Calculated properties

According to optB88-vdW//rev-vdW-DF2, the transfer of SiI3 from adsorbed cyclo[C(CH2CH3)(SiI3)CHCHCHCH] to the Ni-terminated δ-Ni2Si(100) surface (axes b < a < c) to leave adsorbed ethylcyclopentadienyl (remark: not checked against measurements) has a ΔE_rxn (species adsorbed separately) of -2.23 eV.
At the rev-vdW-DF2 level, the reaction MoCp2* + O* → Mo(Cp)* + cyclo[CH(O)CHCHCHCH]* on Mo(111) (remark: this method puts whole depositions too far uphill) shows a ΔE_rxn (species adsorbed separately) of 0.78 eV.
According to rev-vdW-DF2//r2SCAN+rVV10, the reaction AsH3(g) → AsH2* + H* (dissociative adsorption) at the two atoms of one dimer (bare Ge and bare Ge) on clean Si(001)-2×1 (2.36 nm² cell) (remark: not checked against measurements) has a reaction energy relative to the separated reactants of -1.54 eV.
According to r2SCAN+rVV10//rev-vdW-DF2, the reaction Ti(CH3NCH2)(N(CH3)2)2(Cp)* → Ti(N(CH3)2)2(Cp)* + CH3NCH2* on Si-terminated C54-TiSi2(111) (remark: this method puts whole depositions too far uphill) has a ΔE_rxn (species adsorbed separately) of -1.07 eV.
At the HSE06-D3(BJ)//r2SCAN+rVV10 level, the reaction O-H* + Si3H8 → O-SiH2(SiH3)* + SiH4 on methyl-terminated amorphous SiO2 with residual OH (2.8 Si-CH3 and 1.4 OH per nm²), a model of SiOCH (surface cell area 1.45 nm²) (remark: not checked against measurements; one patch of a glass that a learned potential made; the slab may have a lower form) shows a reaction energy to the adsorbed products, relative to the separated reactants of -1.31 eV, a reaction energy between isolated reactants and isolated products of -1.11 eV and a ΔE_des (gaseous product) of 0.21 eV.
According to HSE06-D3(BJ)//r2SCAN+rVV10, the etch step *ZrF4 + *O + HF(g) + H2O(g) → *ZrF4-F + *O-H + H2O(g) (HF splitting its H-F bond over ZrF4 and O, with H2O as the proton's relay) on fluorinated monoclinic ZrO2(-111), with 18.0 F per nm² (at a site with one Zr that starts bonded to O at 1.97, O at 1.99, O at 2.24, F at 2.02, F at 2.07, F at 2.16 and F at 2.36 Å, 1.33 nm² cell) (remark: not checked against measurements; the surface is metastable, as it has a lower form) has a ΔE_rxn with reactants and products at infinite separation of 0.52 eV.
At the optB88-vdW//r2SCAN+rVV10 level, the reaction C2H3O2* + H2 → AcOH + H* at a full inhibitor layer of acetic acid (bound by AcOH → C2H3O2* + ½ H2; 6.7 per nm²) on bare Cu(111) (1.48 nm² cell) (remark: r2SCAN+rVV10 missed its lab check on layers' densities and losses; other bonds change too) shows a reaction energy to the adsorbed products, relative to the separated reactants of 0.20 eV, a reaction energy between isolated reactants and isolated products of 0.94 eV and a ΔE_des (gaseous product) of 0.74 eV.
At the RPBE//rev-vdW-DF2 level, the formation of Zn(C2H5)* and hfac* from Zn(C2H5)(hfac)* on the Ru(0001) substrate (hfac: hexafluoroacetylacetonate) (remark: this method puts whole depositions too far uphill) shows a ΔE_rxn (species adsorbed separately) of -0.39 eV.
According to rev-vdW-DF2, the reaction CH3OH* → CH3O* + H* on Si-terminated PtSi(011) (axes b < a < c) (remark: not checked against measurements) has a ΔE_rxn (species adsorbed separately) of -1.47 eV.
At the optB88-vdW//rev-vdW-DF2 level, the reaction COH* → OH* + C* on N-terminated ε-TaN(10-11) (remark: not checked against measurements) shows a ΔE_rxn (species adsorbed separately) of -1.39 eV.
According to rev-vdW-DF2, Mo((CH3)3CNH2)(NH)* → Mo(NH)* + (CH3)3CNH2* on the Mo/N-terminated β-Mo2N(001) surface (remark: this method puts whole depositions too far uphill; the program warned about an electronic state) has a ΔE_rxn (species adsorbed separately) of 0.21 eV.
According to r2SCAN+rVV10//rev-vdW-DF2, the reaction W(Cp)* + O* → W* + cyclo[CH(O)CHCHCHCH]* on W(110) (remark: this method puts whole depositions too far uphill) has a ΔE_rxn (species adsorbed separately) of 1.55 eV.